DFT results

| Formula | Space group | Case | Theory | Calculated band gap [eV] |
|---|---|---|---|---|
| PtPd2Te3Se3 | R3, No. 146 | - | HSE06+D3(BJ) | 0.00 |
| intermetallic BaSrAu4 | - | slab model of the (100) surface, ~7 Å thick ({11-20} of the parent hexagonal lattice), outermost Au replaced by Ni | HSE06 hybrid DFT | 0.00 |
| intermetallic Y2ZnAl | P4/mmm, No. 123 | (110) surface, film thickness 10.0 Å | r2SCAN+SOC | 0.00 |
| YScAu2Ga2 | P-3m1 | (11-20) surface, 4.4 Å film | HISS | 0.00 |
| BiInSb2Te6 | Pm, No. 6 | isolated sheet, 1 monolayer | HSE06+D3(BJ) | 0.61 |
| V3Pt5 | Amm2 | - | DFT (PBEsol) | 0.00 |
| AuCu2 | I4/mmm | (110) surface, 4.3 Å film | HISS+SOC | 0.00 |
| Ba2ScBiO6 | R-3 | - | HSE06 hybrid DFT | 3.45 |